Simulation summary

MoCr3Nb2 (space group #166); DFT-r2SCAN; DOS within ~0.2 eV of EF 1.057 states/eV per atom
ZnMo (space group #139), (100) biaxial strain, ε = -2%; DFT-r2SCAN; DOS within ~0.2 eV of EF 0.340 states/eV per atom; strain energy per atom 13.03 meV/atom; average in-plane stress (tensile positive) -7.289 GPa
h-Al2Ti; DFT-PBEsol; DOS within ~0.2 eV of EF 0.444 states/eV per atom
MoTiSnS6 (space group #156), using the SnZrMoS6 cell parameters; OFR2; DOS within ~0.2 eV of EF 0.276 states/eV per atom
WTi5 (space group #191); DFT-HSE06; DOS within ~0.2 eV of EF 0.587 states/eV per atom
Pd6Cd (space group R-3); DFT-PBEsol; DOS within ~0.2 eV of EF 1.009 states/eV per atom
Zn3Ni4Fe (space group #123); PBEsol+SOC; DOS within ~0.2 eV of EF 0.537 states/eV per atom; max. atomic spin moment ms 2.564 Bohr magnetons; maximum absolute site-resolved orbital moment m_orb 0.062 Bohr magnetons
Rh2NiCuAl4 (space group Amm2), at 10 GPa; DFT-HSE06; DOS within ~0.2 eV of EF 0.252 states/eV per atom
WAs2 (space group #12); DFT-HSE06; DOS within ~0.2 eV of EF 0.259 states/eV per atom
MoLi2F6 (space group #149), (0001) biaxial strain, ε = -0.5%; rSCAN; DOS within ~0.2 eV of EF 0.740 states/eV per atom; spin polarization ratio near the Fermi energy 100 %; max. atomic spin moment ms 1.717 Bohr magnetons
MoCrNb4B4 (space group #83), using the Nb4CrCuB4 cell parameters; rev-vdW-DF2; DOS within ~0.2 eV of EF 0.338 states/eV per atom
SrMg2Au2Pb2 (space group R-3m); DFT-PBEsol; DOS within ~0.2 eV of EF 0.309 states/eV per atom
CoMo7 (space group #229); r2SCAN-L; DOS within ~0.2 eV of EF 0.806 states/eV per atom; spin polarization ratio near the Fermi energy 14.92 %; max. atomic spin moment ms 1.580 Bohr magnetons
rock salt USb; DFT-HSE06; DOS within ~0.2 eV of EF 0.187 states/eV per atom; spin polarization ratio near the Fermi energy 59.64 %; max. atomic spin moment ms 2.773 Bohr magnetons [experiment: ordered moment = 2.82 μB (rock-salt, for U, neutron scattering)]
Re2MoSe2Te4 (space group P3m1); TASK; DOS within ~0.2 eV of EF 0.329 states/eV per atom; spin polarization ratio near the Fermi energy 78.80 %; max. atomic spin moment ms 1.194 Bohr magnetons
Ga4N2PAs (space group #25); r2SCAN+D3(BJ); DOS within ~0.2 eV of EF 0.035 states/eV per atom